DFT results

Task: estimate the B2GP-PLYP-D3(BJ)//ωB97X-D3(BJ) result for the gas-phase dissociative electron attachment e⁻ + SiCl3(OCH2CF3) → SiCl2(OCH2CF3)⁻ + Cl (remark: not checked against measurements).
Answer: 0 K thermochemical limit for the reaction 1.82 eV

Task: estimate the HISS result for a vacancy of Si in alpha-quartz SiO2 [P3221] (net spin 1 μB at charge -1 and 0 μB at charge -2, in a metastable form at charge -1) (remark: one charge is never the lowest (negative U); such values missed their lab check).
Answer: vertical PL energy, conduction band electron captured by the defect at q = -1 2.80 eV, vertical photoionization energy for electron emission from charge state -2 5.69 eV, vertical emission energy for radiative hole capture at charge state -2 3.29 eV and vertical optical transition energy for hole ionization at q = -1 6.17 eV

Q: What does r2SCAN-D4//ωB97X-D3(BJ) give for the gas-phase ion-pair formation e⁻ + Al(SiMe3)Cl → Al(SiMe3)⁺ + Cl⁻ + e⁻ (remark: not checked against measurements)?
A: The 0 K thermochemical limit for the reaction is 7.13 eV.

Task: estimate the PBEsol result for Cu 3-atom cluster supported on TiN(111) with a complete NH layer occupying the next layer of N sites (lowest-energy isomer identified, without surface reaction) (remark: the same calculation in r2SCAN+rVV10 missed its lab check; an idealized termination).
Answer: island binding energy per atom with respect to well-separated adatoms (> 0 if bound) 0.13 eV, single-atom removal energy, referenced to an isolated adatom on the surface 0.33 eV, energy per atom above the bulk-metal reference 1.58 eV and binding energy per atom relative to free atoms (positive = bound) 2.50 eV

Task: estimate the PBE0-D3(BJ)/SMD//B3LYP-D4 result for the H3PO4-promoted aqueous hydrolysis of Si(OH)3-F at the Si-F bond (associative pathway, 3 additional explicit waters, etchant concentration 1 mol/L) (remark: this method missed its lab check; the change with temperature is unreliable).
Answer: log10(k_Eyring/s⁻¹) per bond at 80 °C with 1 mol/L etchant 0.5 and log10(k_Eyring/s⁻¹) per bond at 160 °C with 1 mol/L etchant 0.7

Task: estimate the r2SCAN with spin–orbit coupling result for Ca5Pt2 [C2/c] (r2SCAN-optimized geometry with lattice parameters b < c < a).
Answer: resistivity scaling figure of merit ρλ (constant-λ approximation, from orientation-averaged σ) 29.7 ×10⁻¹⁶ Ω m²

Q: What does HSE06 give for the O_i–N_Ge pair in diamond-cubic Ge (ground-state configuration in each charge state)?
A: The ΔE_f (q = -1, E_F = E_VBM) at a hydrostatic volume change ΔV/V_0 = -1.5% is -52 meV, the ΔE_f (q = -1, E_F = E_VBM) at a hydrostatic volume change ΔV/V_0 = +1.5% is 43 meV, the ΔE_f at -2% biaxial strain in the (001) plane, lowest-energy defect orientation, q = -1, E_F = E_VBM is -236 meV, the ΔE_f at +2% biaxial strain in the (001) plane, lowest-energy defect orientation, q = -1, E_F = E_VBM is -140 meV, the strain-induced shift in formation energy for the lowest-energy defect orientation, uniaxial stress along [110], -1% strain, q = -1, E_F = E_VBM is -199 meV and the strain-induced shift in formation energy for the lowest-energy defect orientation, uniaxial stress along [110], +1% strain, q = -1, E_F = E_VBM is -138 meV.

Q: What does B3LYP-D4/C-PCM give for the second transition state in the aqueous cleavage of the B-O bond of [B(OH)3-OH]⁻ by H2O2 (keeping its O-O bond) (3 further explicit waters, etchant at 1 mol/L, dissociative path; at this point: B-O forms)?
A: The B(central)–O(leaving) bond length is 3.846 angstrom, the imaginary frequency magnitude is 170 1/cm, the length of the forming B–O bond is 2.202 angstrom and the ∠(forming bond, bond to LG) is 40 deg.

Task: estimate the LDA result for cerium-doped Hf0.5Zr0.5O2 in the polar Pca2_1 phase, Ce on 6.25% of cation sites (ε_biax = -2%, (111) film, one Hf15Zr15Ce2O64 SQS, monodomain, axes: 1 long, 3 along P (P = 0 in fluorite)) (remark: not checked against measurements).
Answer: piezoelectric coefficient e33 -2.17 C/m², piezoelectric coefficient e31 -0.93 C/m², piezoelectric coefficient e32 -1.65 C/m², piezoelectric coefficient e15 -0.04 C/m² and piezoelectric coefficient e24 0.81 C/m²

Task: estimate the rev-vdW-DF2//r2SCAN+rVV10 result for the reaction O-H* + MoCp2H2 → O-MoH2(C5H5)* + CpH (MoCp2H2 = bis(cyclopentadienyl)dihydridomolybdenum) on amorphous Al2O3 surface bearing 7.2 OH groups per nm² (1.11 nm² supercell) (remark: r2SCAN+rVV10 missed its lab check on barriers; one patch of a glass that a learned potential made; the slab has a lower form).
Answer: ΔE‡ (from the adsorbed state) 1.64 eV and E_TS relative to the separated reactants 0.64 eV

Q: What does ωB97M-V//r2SCAN+rVV10 give for the reaction Y(OCH3)* + 2 F* → Y vacancy + YF2(OCH3)(g) at a top Y atom (originally bonded to 8 F) on YF3(010) facet (1.66 nm² surface cell) (remark: not checked against measurements)?
A: The etch product desorption energy is 6.70 eV.

Task: estimate the RPBE result for Si on Al's site in theta-CuAl2 [I4/mcm] (remark: not checked against measurements).
Answer: lowest principal elastic dipole moment (positive sign: defect expands the lattice) -2.5 eV, middle principal value of the elastic dipole tensor P_ij (positive = expands the crystal) -1.7 eV and elastic dipole tensor, max. principal value (> 0 for expansion) 0.1 eV

Task: estimate the r2SCAN result for (30-34)/(30-34) symmetric tilt interface with common [1-210] axis between two grains of hcp Ti (remark: r2SCAN puts another bulk phase lower).
Answer: radius of the largest interstitial hole, to the nearest nucleus 2.06 angstrom

Task: estimate the r2SCAN with spin–orbit coupling + Boltzmann transport with a constant relaxation time result for NbRh [P2/m] (DFT-r2SCAN optimised structure, b_0 < a_0 < c_0) (remark: the same calculation in r2SCAN missed its lab check on Hall coefficients for a constant mean free path; the lattice has imaginary phonons at 295 K in one or more functionals).
Answer: ordinary R_H at 295 K (low-field limit, directional average, negative if electron-like) 1.28 ×10⁻¹⁰ m³/C

Task: estimate the r2SCAN ΔSCF on r2SCAN+rVV10 geometries result for a Se atom (in HSe; bonded to H, and to Hf of the surface; accepting an H bond from O) of reacted H2Se (split into HSe (on Hf) and H (on O)) on hydroxylated m-HfO2(-111) with terminal and bridging OH coverages of 2.3 and 2.3 nm⁻² (coverage 0.76 × 10¹⁴ cm⁻²) (remark: not checked against measurements; other products may be lower).
Answer: Se 3d5/2 core-level shift with respect to Se bound to 2 H atoms in gaseous H2Se -3.47 eV, initial-state contribution to the Se 3d5/2 core-level shift relative to Se bonded to 2 H in gas-phase H2Se -1.37 eV and final-state effect on the Se 3d5/2 core-electron binding energy shift from Se bonded to 2 H in gaseous H2Se -2.10 eV

Q: What does LAK ΔSCF on r2SCAN geometries give for an In atom (with a share of the trapped electrons; neighbours O at 2.05, 2.06 and 2.08 Å; nearest metal In at 2.66 Å; 2.49 Å from the defect) at interstitial H (charge -1; as a hydroxyl; nearest metals Zn at 2.2 Å, Zn at 2.3 Å, In at 2.5 Å, Zn at 2.7 Å and Zn at 2.9 Å) in amorphous In-Ga-Zn-O (In:Ga:Zn = 1:1:4) (remark: not checked against measurements; a learned potential made the glass; metals trap two of the electrons, and in HSE06 such forms are almost never as stable as charge +1; includes a lasting rearrangement of the glass; without the cell's charged background, about 0.2 eV higher per unit of positive charge)?
A: The In 3d core-level shift (CLS) from the mean In binding energy in the pristine film is -0.51 eV.